DFT results

According to r²SCAN+rVV10, m-ZrO2(001) with 7.5 bridging OH nm⁻², after Cl substitution of 0.9 OH nm⁻² (surface area of 1.07 nm² per cell) has a HOMO level of the slab's upper half relative to vacuum of -7.14 eV and a conduction band minimum of the slab's upper half relative to vacuum of -3.03 eV.
According to r²SCAN+rVV10, hydroxylated MgO(111), with 13.1 bridging OH per nm², after replacing 1.1 OH per nm² by Br (0.92 nm² cell) has a HOMO level of the slab's upper half relative to vacuum of -5.18 eV and a conduction band minimum of the slab's upper half relative to vacuum of -0.89 eV.
At the HSE06//r²SCAN+rVV10 level, the originally adsorbate-free (111) facet of bixbyite Y2O3 after an uptake of 3.1 HBr per nm² (surface area of 1.94 nm² per cell) (remark: a rebuilt layer, which a real surface needn't reach) shows a HOMO level of the slab's upper half relative to vacuum of -7.24 eV and a conduction band minimum of the slab's upper half relative to vacuum of -1.69 eV.
According to r²SCAN+rVV10, initially bare amorphous Al2O3, after replacing 2.7 O per nm² by S (1.11 nm² cell) (remark: a rebuilt layer, which a real surface needn't reach; one patch of a glass that a learned potential made) has a HOMO level of the slab's upper half relative to vacuum of -7.08 eV and a conduction band minimum of the slab's upper half relative to vacuum of -3.62 eV.
According to r²SCAN+rVV10, OH/NH-terminated β-Si3N4(0001) (6.0/6.0 per nm²) after swapping 2.0 OH per nm² for Br (surface area of 1.50 nm² per cell) (remark: the starting surface has a lower form) has a HOMO level of the slab's upper half relative to vacuum of -6.59 eV and a conduction band minimum of the slab's upper half relative to vacuum of -1.37 eV.
According to HSE06//r²SCAN+rVV10, Si(111)-(2×2) adatom/rest-atom model + 7.8 HBr/nm² (adsorbed on the bare surface) (surface area of 1.53 nm² per cell) (remark: a rebuilt layer, which a real surface needn't reach; r2SCAN+rVV10 missed its lab check on level shifts) has a HOMO level of the slab's upper half relative to vacuum of -6.04 eV and a conduction band minimum of the slab's upper half relative to vacuum of -4.26 eV.
According to r²SCAN+rVV10, H-passivated Ge(100)-(2×1), one H per dimer atom, with 6.3 O per nm² adsorbed (surface area of 1.28 nm² per cell) (remark: a rebuilt layer, which a real surface needn't reach; this method missed its lab check on level shifts) has a HOMO level of the slab's upper half relative to vacuum of -5.33 eV and a conduction band minimum of the slab's upper half relative to vacuum of -4.10 eV.
At the HSE06//r²SCAN+rVV10 level, initially bare tetragonal SrTiO3(001), TiO2-ended, after replacing 9.9 O per nm² by S (surface area of 1.21 nm² per cell) (remark: a rebuilt layer, which a real surface needn't reach) shows a HOMO level of the slab's upper half relative to vacuum of -7.03 eV and a conduction band minimum of the slab's upper half relative to vacuum of -4.21 eV.
At the HSE06//r²SCAN+rVV10 level, 4H-SiC(0001), with one H on each top Si atom, after replacing 12.2 H per nm² by Cl (0.98 nm² cell) (remark: a rebuilt layer, which a real surface needn't reach; on the hexagonally stacked one of this polytype's two terraces; r2SCAN+rVV10 missed its lab check on level shifts) shows a HOMO level of the slab's upper half relative to vacuum of -6.92 eV and a conduction band minimum of the slab's upper half relative to vacuum of -4.26 eV.
At the HSE06//r²SCAN+rVV10 level, reconstructed fluorinated h-La2O3(0001) with F, after adsorption of 0.8 HF per nm² (surface area of 1.20 nm² per cell) (remark: a rebuilt layer, which a real surface needn't reach) shows a HOMO level of the slab's upper half relative to vacuum of -6.74 eV and a conduction band minimum of the slab's upper half relative to vacuum of -0.85 eV.
At the HSE06//r²SCAN+rVV10 level, m-WO3(001), clean before modification, with 2.8 O nm⁻² converted to 2 F each (surface area of 1.08 nm² per cell) shows a HOMO level of the slab's upper half relative to vacuum of -10.01 eV and a conduction band minimum of the slab's upper half relative to vacuum of -7.07 eV.
According to HSE06//r²SCAN+rVV10, GaN(0001) with 75% of the surface Ga atoms terminated by NH2 and 25% by NH3, after adsorption of 5.7 HF/nm² (surface area of 1.05 nm² per cell) (remark: the polar slab has an unscreened field) has a HOMO level of the slab's upper half relative to vacuum of -6.17 eV and a conduction band minimum of the slab's upper half relative to vacuum of -1.99 eV.